TiH [Ibam] by PBEsol → net magnetization 0.00 μB/atom
Mo3Cl7 [C2/m, monoclinic] by r2SCAN+U+rVV10 → net magnetization 0.00 μB/atom
SrThO3 (strontium thorate) [Pnma, orthorhombic] by r2SCAN → net magnetization 0.00 μB/atom
SnP7 [P-3, trigonal] by r2SCAN → net magnetization 0.00 μB/atom
VOF3 (vanadium oxytrifluoride) [Imm2, orthorhombic] by HSE06+D3 → net magnetization 0.00 μB/atom
BaTbAgTe3 [Cmcm] by r2SCAN (remark: 4f moments left out) → net magnetization 0.00 μB/atom
RhAs2 (rhodium diarsenide) [Pa-3, cubic] by r2SCAN → net magnetization 0.00 μB/atom
HfLu2CaO6 [Pmn2_1, orthorhombic] by r2SCAN → net magnetization 0.00 μB/atom